[transition-state theory on rev-vdW-DF2//r2SCAN+rVV10] Si0.5Ge0.5(001)-(2×1):H, with the reaction site excluded from the H coverage, reaction SiH2Cl2(g) → SiH2Cl* + Cl* (dissociative adsorption) at the two atoms of one dimer (bare Si and bare Si), 2.46 nm² cell (remark: r2SCAN+rVV10 missed its lab check on barriers; one random arrangement of the alloy): log10 of the rate of crossing the barrier in s⁻¹ (from the gas at 1 Torr, per free site, 400 °C) = 2.5, log10 of the rate of crossing the barrier in s⁻¹ (from the gas at 1 Torr, per free site, 600 °C) = 2.3, log10 of the rate of crossing the barrier in s⁻¹ (from the gas at 1 Torr, per free site, 800 °C) = 2.2, log10 of the rate of crossing the barrier in s⁻¹ (from the gas at 1 Torr, per free site, 1000 °C) = 2.1, log10 of the rate constant of crossing the barrier in s⁻¹ (from the adsorbed state, 400 °C) = 10.6, log10 of the rate constant of crossing the barrier in s⁻¹ (from the adsorbed state, 600 °C) = 10.8
[transition-state theory on r2SCAN+rVV10] α-cristobalite SiO2(101) with 4.9 Q3 silanols (single Si-OH) per nm², reaction O-Ru(C5H5)* + N2H4 → O-Ru(NHNH2)* + CpH (co-reactant's ligand exchange; following O-H* + RuCp2 → O-Ru(C5H5)* + CpH; the grafted Ru is bonded to one O and one OH of the surface), 1.63 nm² cell (remark: this method missed its lab check on barriers; a spin crossing wasn't calculated; the products lie above the transition state): log10 of the rate of crossing the barrier in s⁻¹ (from the gas at 1 Torr, per free site, 400 °C) = 4.0, log10 of the rate constant of crossing the barrier in s⁻¹ (from the adsorbed state, 100 °C) = -2.0, log10 of the rate constant of crossing the barrier in s⁻¹ (from the adsorbed state, 200 °C) = 1.3, log10 of the rate constant of crossing the barrier in s⁻¹ (from the adsorbed state, 300 °C) = 3.4, log10 of the rate constant of crossing the barrier in s⁻¹ (from the adsorbed state, 400 °C) = 4.9
[transition-state theory on rev-vdW-DF2//r2SCAN+rVV10] silicon (100)-(2×1) surface, dimer dangling bonds each saturated by one H, reaction Si-H* + SiMe3Cl → Si-SiMe3* + HCl (ligand exchange on a hydrogen-ended surface), 1.18 nm² cell (remark: not checked against measurements): log10 of the rate of crossing the barrier in s⁻¹ (from the gas at 1 Torr, per free site, 100 °C) = -18.2, log10 of the rate of crossing the barrier in s⁻¹ (from the gas at 1 Torr, per free site, 200 °C) = -14.1, log10 of the rate of crossing the barrier in s⁻¹ (from the gas at 1 Torr, per free site, 300 °C) = -11.4, log10 of the rate of crossing the barrier in s⁻¹ (from the gas at 1 Torr, per free site, 400 °C) = -9.5, log10 of the rate constant of crossing the barrier in s⁻¹ (from the adsorbed state, 100 °C) = -10.4, log10 of the rate constant of crossing the barrier in s⁻¹ (from the adsorbed state, 200 °C) = -5.6
[transition-state theory on rev-vdW-DF2//r2SCAN+rVV10] H/Ge(111), reaction SnH4(g) + H* → SnH3* + H2(g) (exchange with a surface group; the two bonds swap partners) at a surface Ge atom, 1.25 nm² cell (remark: not checked against measurements): log10 of the rate of crossing the barrier in s⁻¹ (from the gas at 1 Torr, per free site, 300 °C) = -7.6, log10 of the rate of crossing the barrier in s⁻¹ (from the gas at 1 Torr, per free site, 400 °C) = -5.9, log10 of the rate of crossing the barrier in s⁻¹ (from the gas at 1 Torr, per free site, 500 °C) = -4.6
[transition-state theory on RPBE//r2SCAN+rVV10] bare monoclinic HfO2(001), etch step CH3Cl(g) → CH3 (on 1 O) + Cl (on 2 Hf) (CH3Cl breaking its C-Cl bond), 1.06 nm² cell (remark: not checked against measurements; the surface is metastable, as it has a lower form): log10 of the rate of crossing the barrier in s⁻¹ (from the gas at 1 Torr, per free site, 250 °C) = -14.8, log10 of the rate of crossing the barrier in s⁻¹ (from the gas at 1 Torr, per free site, 600 °C) = -7.9
[transition-state theory on RPBE//r2SCAN+rVV10] otherwise H-terminated 4H-SiC(000-1), reaction SiCl4(g) → SiCl3* + Cl* (dissociative adsorption) at two neighbouring top atoms (bare C and bare C), 0.98 nm² cell (remark: r2SCAN+rVV10 missed its lab check on barriers; a spin crossing wasn't calculated): log10 of the rate of crossing the barrier in s⁻¹ (from the gas at 1 Torr, per free site, 1100 °C) = -3.6, log10 of the rate of crossing the barrier in s⁻¹ (from the gas at 1 Torr, per free site, 1350 °C) = -2.6, log10 of the rate of crossing the barrier in s⁻¹ (from the gas at 1 Torr, per free site, 1600 °C) = -1.9
[transition-state theory on r2SCAN+rVV10] NH2/NH-terminated β-Si3N4(0001) (6.0 NH2 nm⁻², 6.0 NH nm⁻²), reaction N-H* + ZnEt2 → N-ZnEt* + C2H6 (first ligand exchange), 1.50 nm² cell (remark: this method missed its lab check on barriers): log10 of the rate of crossing the barrier in s⁻¹ (from the gas at 1 Torr, per free site, 100 °C) = -6.1, log10 of the rate of crossing the barrier in s⁻¹ (from the gas at 1 Torr, per free site, 200 °C) = -4.8, log10 of the rate of crossing the barrier in s⁻¹ (from the gas at 1 Torr, per free site, 300 °C) = -3.9, log10 of the rate of crossing the barrier in s⁻¹ (from the gas at 1 Torr, per free site, 400 °C) = -3.2, log10 of the rate constant of crossing the barrier in s⁻¹ (from the adsorbed state, 100 °C) = -3.2, log10 of the rate constant of crossing the barrier in s⁻¹ (from the adsorbed state, 200 °C) = 0.2
[transition-state theory on ωB97M-V//r2SCAN+rVV10] unmodified α-Al2O3(0001) surface, etch step Cl2(g) → Cl (on 1 Al) + Cl (on 1 O) (Cl2 breaking its Cl-Cl bond), 1.37 nm² cell (remark: not checked against measurements): log10 of the rate of crossing the barrier in s⁻¹ (from the gas at 1 Torr, per free site, 25 °C) = 0.4, log10 of the rate of crossing the barrier in s⁻¹ (from the gas at 1 Torr, per free site, 250 °C) = 1.1, log10 of the rate of crossing the barrier in s⁻¹ (from the gas at 1 Torr, per free site, 600 °C) = 1.7, log10 of the rate constant of crossing the barrier in s⁻¹ (from the adsorbed state, 25 °C) = 5.1, log10 of the rate constant of crossing the barrier in s⁻¹ (from the adsorbed state, 250 °C) = 8.2, log10 of the rate constant of crossing the barrier in s⁻¹ (from the adsorbed state, 600 °C) = 9.9
[transition-state theory on RPBE//r2SCAN+rVV10] clean GaP(110) surface, reaction SiH4(g) → SiH3* + H* (dissociative adsorption; SiH3 goes to the P atom and H to the Ga atom) at two bonded surface atoms (bare Ga and bare P), 1.25 nm² cell (remark: r2SCAN+rVV10 missed its lab check on barriers): log10 of the rate of crossing the barrier in s⁻¹ (from the gas at 1 Torr, per free site, 400 °C) = -8.4, log10 of the rate of crossing the barrier in s⁻¹ (from the gas at 1 Torr, per free site, 550 °C) = -6.4, log10 of the rate of crossing the barrier in s⁻¹ (from the gas at 1 Torr, per free site, 700 °C) = -5.0